{"compound": "Mo2 S6 W1", "space_group": "Cm, No. 8", "method": "PBE+D3(BJ)", "atomic volume [Å³ per atom]": 17.2}
{"compound": "chalcopyrite copper gallium telluride", "system": "(110) face, 4.2 Å thick film", "method": "WC", "computed bandgap [eV]": 1.32, "experiment": "bulk CuGaTe2 (chalcopyrite, I-42d): band gap 1.18 eV"}
{"compound": "Hf3 S8 Zr1", "space_group": "P-3m1, No. 164", "system": "neutral sulfur vacancy defect (site 1 of 4), 36-atom supercell, referenced to the pure elements", "method": "PBE+D3(BJ)", "E_f [eV]": 4.08}
{"compound": "MgAl2TiO6", "space_group": "P-3m1", "system": "Li substituting for Mg, 1 in 4", "method": "MACE-MPA-0 (machine-learned potential)", "substitution energy E_sub [eV]": 3.93}
{"compound": "Si2CGe", "space_group": "P3m1", "method": "PET-MAD-S 1.6 (machine-learned potential)", "formation energy from the elements [eV per atom]": 0.34}
{"compound": "1T-niobium disulfide", "system": "neutral niobium vacancy defect, biaxial ε∥ = +1% on (0001), 27 atoms/cell", "method": "PBE+D3(BJ)", "DOS near EF (about ±0.4 eV) [states/eV per atom]": 0.388}
{"compound": "Ge1 Si1 Ti2", "system": "slab model of the (100) surface, slab thickness of about 7 Å, indexed in the ordered cell, Ti atoms nearest the surface replaced with Pt", "method": "r²SCAN", "DOS near EF (about ±0.2 eV) [states/eV per atom]": 0.634}
{"compound": "Ga4TeSe2S", "space_group": "P3m1", "system": "In substituting for Ga (site 1 of 4), 1 in 16", "method": "PBE+D3(BJ)", "substitution energy E_sub [eV]": 0.44}
{"compound": "Sb4 Se1 Te5", "space_group": "C2/m, No. 12", "system": "two-dimensional (2D) nanosheet, layer count 2", "method": "HSE06@PBE", "computed bandgap [eV]": 0.54}
{"compound": "Ga1 In1 S2", "system": "neutral gallium vacancy defect in a sheet, supercell of 36 atoms", "method": "GGA-PBEsol", "remark": "doubtful: the moment doesn't fit the electron count, so bands are partly filled on this k-mesh", "net magnetic moment of the simulation cell (spin only) [μB]": 0.505, "largest local magnetic moment (spin contribution) [μB]": 0.030}
{"compound": "Lu1 O7 Sc1 Si2", "space_group": "C2, No. 5", "method": "r²SCAN", "cell length a [Å]": 6.642, "cell length b [Å]": 8.640, "unit-cell edge length c [Å]": 4.694}
{"compound": "Co1 Ni1 Si4", "space_group": "I4_1/amd, No. 141", "system": "(110) face, 5.7 Å thick film", "method": "SevenNet-l3i5 (machine-learned potential)", "surface energy per unit area [J m⁻²]": 1.42}